r2SCAN meta-GGA gives an In atom (bonded to 5 O; to 6 O without the defect; 3.49 Å from the defect) at an O vacancy (charge +2; the missing O was bonded to 2 In and 2 Ga; nearest metals Ga at 2.3 Å, In at 2.3 Å, Ga at 2.4 Å, In at 2.6 Å and Ga at 3.4 Å) in amorphous In-Ga oxide (In:Ga = 3:1) (remark: such values missed their lab check, which had only other elements; a learned potential made the glass; includes a lasting rearrangement of the glass) a nuclear quadrupole interaction constant C_Q(¹¹⁵In) of 211 MHz and a η (EFG) of 0.29.
GGA-PBEsol gives Ni substituting for Ta in WC-type TaN (remark: a doubtful electronic state; not checked against measurements) a formation energy relative to the unstrained crystal at -1.5% hydrostatic volume strain of -90 meV, a formation energy relative to the unstrained crystal at +1.5% hydrostatic volume strain of 78 meV, a change in defect formation energy at -2% biaxial strain in the (001) plane of -86 meV, a change in defect formation energy at +2% biaxial strain in the (001) plane of -17 meV, a ΔE_f at -1% strain under uniaxial stress along [100] of -7 meV and a ΔE_f at +1% strain under uniaxial stress along [100] of 5 meV.
harmonic transition-state theory on RPBE//rev-vdW-DF2 predicts that the reaction AlH(EtCp)* → Al(EtCp)* + H* on Al/Ir-terminated IrAl(110) (remark: an adsorbate's ring lies on the surface, and has nearly left its metal; DFT didn't follow the whole path) has a log10 of the forward rate constant in s⁻¹ at 200 °C of 5.6, a log10 of the forward rate constant in s⁻¹ at 300 °C of 6.9 and a log10 of the forward rate constant in s⁻¹ at 400 °C of 7.8.
GGA-PBEsol predicts that the band of the antisymmetric Hf-O stretch of OH bonded to two Hf (mixed with the bend of OH bonded to two Hf; the higher in wavenumber of 2 such; one mode per cell) at the reacting site before the step O-HfCl3* + H2O → O-HfCl2(OH)* + HCl (earlier: HfCl4 binds at O-H and loses Cl as HCl) on amorphous HfO2 with 6.7 OH per nm² (1.2 nm² cell) (remark: one small patch, and a learned potential made the glass) has an average interatomic distance in the bonds that stretch of 2.080 Å.
B3LYP-D4/C-PCM gives the SiH(GeH3)2-OH cluster model of SiGe at the second transition state of H3PO4-mediated Si–O bond hydrolysis in water (3 further explicit waters, etchant at 1 mol/L, associative path; at this point: Si-O breaks and H transfer) an interatomic distance r(Si-O) for the bond to the departing group of 2.259 Å and an imaginary frequency (absolute value) of 224 1/cm.
rev-vdW-DF2 gives Mo((CH3)3CN)2Cl2 adsorbed on Mo(110) precovered with 11.4 O per nm² (periodic surface cell of 1.75 square nanometres) (remark: this method missed its lab check on clean surfaces; the layer rearranges into a higher form than its reference, and a lower one may exist; it may split as it lands; an adsorbed state may be short-lived; the layer has a lower arrangement that the search missed) an E_ads − E_ads(clean surface), positive if weaker of 3.52 eV.
r2SCAN meta-GGA gives Zn on Mo's site in Mo3Si (space group Pm-3n) a net Bader charge of zinc of 0.20 e, an atomic magnetic moment of zinc of 0 μ_B, a relaxation volume of 0.0 Å³, a d_min(Zn-Mo) of 2.47 Å and a d_min(Zn-Si) of 2.71 Å.
RPBE//rev-vdW-DF2 gives the reaction Ni(iPr-amd)2* → Ni(iPr-amd)* + iPr-amd* on Ni/Si-terminated NiSi(111) (iPr-amd: N,N'-diisopropylacetamidinate) (remark: the surface itself rearranges; no saddle was found on the path) a proposed-path barrier height above the adsorbed initial state of 0.70 eV and an E_max of the proposed path vs. gas-phase reactant of 0.59 eV.
rev-vdW-DF2 gives a parallel bilayer of Bi2Se3 in AbCaB CaBcA stacking (site letters run upward through the stack, cations lowercase and anions uppercase) (remark: not checked against measurements; sensitive to the choice of valence shells) an interlayer gap Δz between the interfacial atomic planes of 2.614 Å.
r2SCAN+rVV10//rev-vdW-DF2 predicts that HI* → H* + I* on Cl-precovered Ir(111) (7.8 Cl/nm²) (periodic surface cell of 1.03 square nanometres) (remark: not checked against measurements; the layer rearranges into a higher form than its reference, and a lower one may exist; the search may have missed a lower arrangement of the layer) has a reaction energy for separately adsorbed reactants and products of -0.79 eV.
RPBE//rev-vdW-DF2 gives the reaction Hf(CpH)Cl2* → HfCl2* + CpH* on Hf/N-terminated HfN(100) (remark: this method puts whole depositions too far uphill) a reaction energy for separately adsorbed reactants and products of 0.61 eV.
r2SCAN molecular dynamics predicts that one impact of a neutral 25 eV Ar atom on initially bare Si(100), with buckled dimers (p(2×2)), after adding 13.5 F per nm² (incident along the normal, aimed at a point 0.1 Å from the highest atom, which is F, on a line that passes 0.10 Å from F 1.0 Å above the top and 1.01 Å from Si 0.2 Å below the top, slab at 0 K, depths below the host's highest atom, negative above it) (remark: one trajectory, not a mean) has a potential energy gained by the system at time 509.2 fs of 9.46 eV.